Formula & Symmetry & Case & Method & Remark & Result & lab value \\
\hline
CdZn4O5 & R3m & on the lattice of MgZn4O5 & PBE & - & mean distance to the nearest neighbour 1.970 Å; mean distance from the Cd site to its 4 nearest neighbours 2.146 Å & - \\
Ni2CoMn & F-43m & on the lattice of PdCoNi2 & PBE & - & mean distance to the nearest neighbour 2.520 Å; mean distance from the Mn site to its 8 nearest neighbours 2.520 Å & - \\
OsMoTa2 & Fm-3m & +3% biaxial strain in the (001) plane, other dimensions held & PBE & - & mean distance to the nearest neighbour 2.830 Å; shortest distance from Mo to its first shell of neighbours 2.830 Å; longest distance from Mo to its first shell of neighbours 2.830 Å & - \\
BiTeCl & - & 2D sheet, -0.8% uniaxial strain along a shortest lattice vector & PBEsol & - & mean distance to the nearest neighbour 2.942 Å; height between the outermost atoms 3.383 Å; shortest distance from Te to its first shell of neighbours 3.006 Å; longest distance from Te to its first shell of neighbours 3.011 Å; transverse strain in the plane 0.208 % & - \\
PbMg2Ca & P4/mmm & on the lattice of SrMg2Pb & r2SCAN & - & mean distance to the nearest neighbour 3.326 Å; mean distance from the Ca site to its 14 nearest neighbours 3.736 Å & - \\
SnSi2O6 & C222 & +3% uniaxial strain along [010], other dimensions held & PBEsol & - & mean distance to the nearest neighbour 1.660 Å; shortest distance from O to its first shell of neighbours 1.622 Å; longest distance from O to its first shell of neighbours 1.629 Å & - \\
Ni & Fm-3m & +0.75% shear strain between [110] and [001] & PBE & - & mean distance to the nearest neighbour 2.480 Å; shortest distance from Ni to its first shell of neighbours 2.480 Å; longest distance from Ni to its first shell of neighbours 2.493 Å & - \\
MoSeTe & R3m & +2.4% biaxial strain in the (0001) plane, other dimensions held & PBE+D3(BJ) & - & mean distance to the nearest neighbour 2.612 Å; shortest distance from Mo to its first shell of neighbours 2.557 Å; longest distance from Mo to its first shell of neighbours 2.721 Å & - \\
TaWTe4 & - & 2D sheet, +1.5% biaxial strain in its plane & PBE & - & mean distance to the nearest neighbour 2.789 Å; height between the outermost atoms 4.260 Å; shortest distance from Ta to its first shell of neighbours 2.776 Å; longest distance from Ta to its first shell of neighbours 2.979 Å & - \\
Mg5Cd3S8 & P222 & +1% uniaxial strain along [100], other dimensions held & PBEsol & - & mean distance to the nearest neighbour 2.468 Å; shortest distance from S to its first shell of neighbours 2.452 Å; longest distance from S to its first shell of neighbours 2.532 Å & - \\
MoZrN2 & R-3m & +4.5% uniaxial strain along [1-100], other dimensions held & PBE & - & mean distance to the nearest neighbour 2.247 Å; shortest distance from Zr to its first shell of neighbours 2.254 Å; longest distance from Zr to its first shell of neighbours 2.307 Å & - \\
IrAsI & - & sheet, -1.5% biaxial strain in its plane & LDA & - & mean distance to the nearest neighbour 2.520 Å; height between the outermost atoms 2.879 Å; shortest distance from As to its first shell of neighbours 2.379 Å; longest distance from As to its first shell of neighbours 2.379 Å & - \\
Ti3WC4 & R-3m & +1.6% biaxial strain in the (10-10) plane, other dimensions held & PBEsol & - & mean distance to the nearest neighbour 2.158 Å; shortest distance from W to its first shell of neighbours 2.165 Å; longest distance from W to its first shell of neighbours 2.179 Å & - \\
LaLuPCl & R3m & on the lattice of LuYPCl & PBEsol & - & mean distance to the nearest neighbour 2.688 Å; mean distance from the La site to its 6 nearest neighbours 2.875 Å & - \\
LiGa & Fd-3m & - & PBEsol & doubtful & mean distance to the nearest neighbour 2.689 Å; lattice constant a 6.209 Å; mean distance from the Ga site to its 8 nearest neighbours 2.689 Å & a = 6.195 Å (NaTl type, 300 K) \\
SnSi3O8 & R3m & on the lattice of GeSi3O8 & LDA & - & mean distance to the nearest neighbour 1.584 Å; mean distance from the Sn site to its 4 nearest neighbours 1.820 Å & - \\
AgAu3Sb & P2/m & on the lattice of Au3InSb & PBEsol & - & mean distance to the nearest neighbour 2.796 Å; mean distance from the Ag site to its 11 nearest neighbours 3.103 Å & - \\
GaAl2In3Se6 & - & 2D sheet, +1.5% uniaxial strain along a shortest lattice vector & PBE & - & mean distance to the nearest neighbour 2.575 Å; height between the outermost atoms 5.124 Å; shortest distance from Se to its first shell of neighbours 2.498 Å; longest distance from Se to its first shell of neighbours 2.666 Å; transverse strain in the plane -0.361 % & - \\
Dy2IrNi & Fm-3m & +1.5% uniaxial strain along [001], other dimensions held & PBEsol & - & mean distance to the nearest neighbour 2.904 Å; shortest distance from Ni to its first shell of neighbours 2.904 Å; longest distance from Ni to its first shell of neighbours 2.904 Å & - \\
GaLiC & F-43m & - & PBEsol & doubtful & mean distance to the nearest neighbour 2.160 Å; lattice constant a 4.989 Å; mean distance from the Li site to its 4 nearest neighbours 2.160 Å & - \\
MoW2O9 & Cmmm & -4.5% biaxial strain in the (010) plane, other dimensions held & PBEsol & - & mean distance to the nearest neighbour 1.843 Å; shortest distance from O to its first shell of neighbours 1.816 Å; longest distance from O to its first shell of neighbours 1.895 Å & - \\
ordered Cd0.5Zn0.5S & P-4m2 & +2.25% biaxial strain in the (001) plane, other dimensions held & PBEsol & - & mean distance to the nearest neighbour 2.420 Å; shortest distance from Cd to its first shell of neighbours 2.544 Å; longest distance from Cd to its first shell of neighbours 2.544 Å & - \\
Ti2LaNaO6 & P4/mmm & +1.12% shear strain between [110] and [001] & PBEsol & - & mean distance to the nearest neighbour 2.075 Å; shortest distance from O to its first shell of neighbours 1.879 Å; longest distance from O to its first shell of neighbours 2.017 Å & - \\
Ca2SrF6 & P-3m1 & -3.6% biaxial strain in the (0001) plane, other dimensions held & PBEsol & - & mean distance to the nearest neighbour 2.314 Å; shortest distance from F to its first shell of neighbours 2.297 Å; longest distance from F to its first shell of neighbours 2.679 Å & - \\
HfZrTi2Si8 & Cm & +2.4% biaxial strain in the (001) plane, other dimensions held & PBE & - & mean distance to the nearest neighbour 2.588 Å; shortest distance from Si to its first shell of neighbours 2.442 Å; longest distance from Si to its first shell of neighbours 3.163 Å & - \\
Si2GeP4 & P21/m & +4.5% uniaxial strain along [001], other dimensions held & r2SCAN & - & mean distance to the nearest neighbour 2.277 Å; shortest distance from Ge to its first shell of neighbours 2.343 Å; longest distance from Ge to its first shell of neighbours 2.406 Å & - \\
VTiO4 & I-4m2 & +2% biaxial strain in the (110) plane, other dimensions held & PBEsol & - & mean distance to the nearest neighbour 1.934 Å; shortest distance from V to its first shell of neighbours 1.927 Å; longest distance from V to its first shell of neighbours 1.940 Å & - \\
MgKF3 fluoroperovskite & - & +1% biaxial strain in the (110) plane, other dimensions held & PBE & - & mean distance to the nearest neighbour 2.201 Å; shortest distance from Mg to its first shell of neighbours 2.033 Å; longest distance from Mg to its first shell of neighbours 2.043 Å & - \\
PtTi2Ba4O10 & Cmce & +3% uniaxial strain along [010], other dimensions held & PBEsol & - & mean distance to the nearest neighbour 2.125 Å; shortest distance from O to its first shell of neighbours 1.787 Å; longest distance from O to its first shell of neighbours 2.041 Å & - \\
Gd2O2Se & P-3m1 & -3.6% uniaxial strain along [0001], other dimensions held & PBE & - & mean distance to the nearest neighbour 2.410 Å; shortest distance from O to its first shell of neighbours 2.272 Å; longest distance from O to its first shell of neighbours 2.324 Å & - \\
LiBi6Se8 & R-3 & on the lattice of LiMo6Se8 & PBEsol & - & mean distance to the nearest neighbour 2.510 Å; mean distance from the Bi site to its 9 nearest neighbours 3.073 Å & - \\
PbVCO & P3m1 & on the lattice of PbSnCO & rev-vdW-DF2 & - & mean distance to the nearest neighbour 1.982 Å; mean distance from the V site to its 4 nearest neighbours 2.025 Å & - \\